Simulation summary

ωB97X-D3(BJ) run on TiFI3 + HF → TiF2I2 + HI protolysis transition state in the gas phase, on the singlet potential energy surface finished: H-I distance (forming bond) = 1.81 Å, H-I Mayer bond order (forming bond) = 0.58
ωB97X-D3(BJ) run on product complex for the gas-phase protonolysis reaction SiH2I2 + CH3C(O)OH → SiH2IOC(CH3)(O) + HI, calculated as a singlet finished: H-I distance (bond that the reaction forms) = 1.61 Å, H-I Mayer bond order (bond that the reaction forms) = 0.97
ωB97X-D3(BJ) run on the gas-phase addition OsO4 + HI → OsO3(OH)I finished: H-I distance (broken bond, in the product) = 2.47 Å, H-I Mayer bond order (broken bond, in the product) = 0.05, Os-I distance (new bond in the product) = 2.75 Å, Os-I Mayer bond order (new bond in the product) = 0.79, H-O distance (new bond in the product) = 0.97 Å, H-O Mayer bond order (new bond in the product) = 0.94